- Ag (space group No. 225), W_Ag at the 1/2⟨110⟩ edge dislocation, Burgers vector b = 1/2⟨110⟩, ξ = ⟨112⟩, glide on (111), linear defect density of 1 per 9.9 Å: RPBE on PBEsol geometries (remark: the same calculation in r2SCAN missed its lab check; relaxed with another moment than this method's; only the best place tried, as it's hardly bound or is repelled) binding energy to the dislocation (positive = attractive) -0.02 eV
- hydroxylated α-Al2O3(0001), with 15.3 bridging OH per nm², band of the O-H stretch of weakly hydrogen-bonded OH bonded to two Al (the higher in wavenumber of 2 such; one mode per cell) at the reacting site before the step O-H* + O-SiMe2(NMe2)* → (O)2SiMe2* + HNMe2 (earlier: SiMe2(NMe2)2 binds at O-H and loses NMe2 as HNMe2), 1.4 nm² cell: r2SCAN+rVV10 ⟨d⟩ of the stretching bonds 0.955 Å, bond-parallel Cartesian force constant k∥ between the two bonded atoms 51.5 eV/Å², d(H···C) 2.26 Å
- zinc blende AlAs (space group No. 216), pair made of substitutional oxygen on the arsenic site and substitutional carbon on the arsenic site (OAs–CAs), charge 0, Cs symmetry, local vibrational mode: the 6th highest of 12 found about its light atoms, mostly of atoms other than the defect's C and O: r2SCAN (remark: further local modes may be missing; may lie within the host's longitudinal optical band) fractional contribution to the kinetic energy of the mode from one aluminum atom located 1.95 Å from the defect carbon 0.21, fractional contribution to the kinetic energy of the mode from one aluminum atom located 2.05 Å from the defect carbon 0.20, fraction of the mode's kinetic energy on an Al atom 2.04 Å from the defect's C (larger fraction of 2 such atoms) 0.18, fractional contribution to the mode's kinetic energy from the smaller contributor of 2 aluminum atoms 2.04 Å from the defect's carbon 0.18
- vacuum-separated ZrO₂ (001) slab containing 6 cation planes and constructed from the antipolar orthorhombic structure (space group Pbca), indices referred to a 10.1 × 5.3 × 5.1 Å cell, clean surfaces, 1 Sr substituting for Zr and 1 O vacancy per 53 Å² surface cell, dopants in the second cation layer from the surface: PBEsol on r2SCAN+rVV10 geometries (remark: not checked against measurements; includes a lasting rearrangement of the host) doping reaction energy (reactant: rock-salt SrO, by-product: monoclinic ZrO₂) -0.503 eV per Sr, change in vacuum-level offset upon doping (face nearer the dopants minus far face) 1.81 eV